Compound & Symmetry & System & Method & Remark & Result \\
\hline
CuNiH3 & Pm-3m & on the lattice of LiNiH3 & MS1 & - & calculated band gap 0.00 eV \\
ZnGa6SnN8 & P-42m & - & DFT-PBEsol & - & bulk modulus 176 GPa \\
Cu$_2$CdSiS$_3$Se & Cm & - & DFT-PBEsol & without LO-TO splitting & highest-frequency Γ mode without LO–TO splitting 488 1/cm \\
cesium rubidium magnesium bromide (CsRb$_2$MgBr$_5$) & Immm & -0.75% equibiaxial strain in (100) & DFT (r2SCAN) & - & lattice parameter a 5.304 Å; unit cell dimension b 7.882 Å; cell length c 15.90 Å; density 3.635 g/cm³; ⟨d$_{NN}$⟩ 2.959 Å; shortest center-to-vertex distance in the Cs coordination polyhedron 3.869 Å \\